Au5Li2 in No. 12 was studied in PET-OMAD-S (machine-learned potential), where its formation energy equals -0.3 eV/atom.
Ge substituting for Bi in BiAl3O6 in R3 (1 in 4) was studied in PET-OMat-S (machine-learned potential), where its substitution energy equals 0.4 eV.
Br substituting for Cl (4-fold site) in Rb3Cr2Cl9 in P63/mmc (1 in 18) was studied in PBE0, where its calculated widest gap near the Fermi level equals 4.309 eV, its calculated gap between filled and empty levels equals 4.309 eV, its net spin moment of the cell equals 12 μB and its largest spin moment on one atom equals 2.738 μB.
AsCsH2O4 in No. 11 was studied in DFT (r2SCAN), where its formation energy equals -1.5 eV/atom.
Within Stillinger-Weber (force field), S2SeTe3Zn6 in No. 115 is found to have a bulk modulus of 84 GPa.
Within DFT-PBE, BaCuO3Sr in No. 12 is found to have a volume of 16 Å³/atom.
W substituting for Mo in MoGeSi in I4mm (11.1% W) was studied in AM05, where its density of states within about 0.4 eV of the Fermi level equals 0.196 states/eV per atom.
The point defect V(F)^0 (site 3 of 4) in ordered Mg0.75Cd0.25F2 in No. 10 (simulation box of 24 atoms) was studied in PBE+D3(BJ) (remark: doubtful), where its net spin moment of the cell equals 0.000 μB and its largest spin moment on one atom equals 0.000 μB.
Within DFT (r2SCAN), Ge2N4Sn in No. 11 is found to have an electron effective mass of 0.20 m_e.
Within DFT (LDA), the (11-20) surface of Ni2Cu in P-3m1 (3.8 Å film) is found to have a magnetic moment of 0.4 μB/atom.
HfTiO4 in Pmc21 was studied in SCAN, where its calculated widest gap near the Fermi level equals 3.217 eV and its calculated gap between filled and empty levels equals 3.217 eV. Measurements on HfTiO4 (orthorhombic, Pbcn) find an optical gap of 3.42 eV (film, annealed, indirect allowed transition, XPS Hf:Ti 0.38:0.62, optical absorption).
Within DFT (LDA), a 2D sheet of Ag2Cl6Re in No. 148 (2-layer slab) is found to have an ionization potential of 6.2 eV.